Zr6O (R-3) / r2SCAN / volume: 20.4 Å³ per atom